{"formula": "bare Ir(111) slab", "case": "surface Ir atom (bonded to 9 Ir, and to Mo of the adsorbate; 0.1 Å above the adsorbate-free surface's top heavy atom; one of 2 alike) beside the adsorbed product of the step MoO2Cl* → MoO2* + Cl* (earlier: MoO2Cl2 dissociates at its bond to Cl), coverage 0.98 per nm²", "xc": "PBEsol ΔSCF on r2SCAN+rVV10 geometries", "remark": "its lab check passed, but had no case like this; the product may have lower forms", "E_B(Ir 4f7/2) (E_F = 0, calibrated to one experimental line) [eV]": 60.52, "Ir 4f7/2 BE shift from the substrate signal [eV]": -0.29}